| Formula | Space group | System | Functional | Remark | e²qQ/h of ⁷³Ge [MHz] | Integrated spin magnetization in the atom's Voronoi volume [electrons] |
|---|---|---|---|---|---|---|
| rutile GeO2 | P42/mnm | Ga on Ge's site next to a vacancy of O, charge 0, spin 1/2, about Cs symmetry, nucleus: Ge with 6 O at 1.88 to 1.90 Å, 3.41 Å from the atom with the most spin | PBEsol on HSE06 geometries | this charge is never the stable one | 12.5 | 0.019 |